First-principles data

With r²SCAN, we obtain for Mn3Si in I4/mmm a density of 6.66 g/cm³, an energy above competing phases of -31 meV/atom, a cohesive energy of 3.87 eV/atom and a states at Fermi level of 0.40 per eV per atom. Experimentally, Mn3Si (cubic, Fm-3m) has a density of 6.6 g/cm³.
With BSE on r²SCAN, we obtain for chalcopyrite CuGaS2 in I-42d a linear dichroism of the S K edge of 0.05 Mb and a depth of the S K edge's first peak under the conduction band by the Bethe-Salpeter equation of -0.1 eV.
Calculations on CsMg4P3 in P4/mmm (bands: hse06, direction: fastest, kelvin: 300, field: 100, length: 50, height: 0.6) with ensemble Monte Carlo (on r²SCAN's valleys corrected by HSE06, with an input set by hand) (remark: with an input chosen by hand) yield a maximum drift velocity of electrons of 1.294 10⁷ cm/s, a field at which electrons reach 90% of their maximum velocity of 130 kV/cm, a fall of the electrons' velocity between the field of its maximum and twice that field of 16 %, a drift velocity of electrons at 100 kV/cm of 0.94 10⁷ cm/s, a mean energy of electrons at 100 kV/cm of 0.096 eV and a mean velocity of electrons over their first 50 nm at 100 kV/cm of 0.86 10⁷ cm/s.
With r²SCAN, we obtain for MgTa2O6 in P42/mnm a shear modulus of 102 GPa and a Young's modulus of 260 GPa.
With PBE0, we obtain for Ba2Sc2O5 in Pbam an energy of formation of -3.3 eV/atom.
With r²SCANh, of the electrons alone, at long wavelengths, we obtain for Sr2SiS4 in P21 a birefringence of 0.008 and a refractive index of 2.052.
Calculations on CsSbS2 (110) in P21/c with r²SCAN+rVV10 yield a surface energy of 0.2 J/m2.
Calculations on Hf(SO4)2 in Pnma with a fit to the RPA's screening (on r²SCAN's bands) yield an inverse range of the screening of 1.40 Å⁻¹.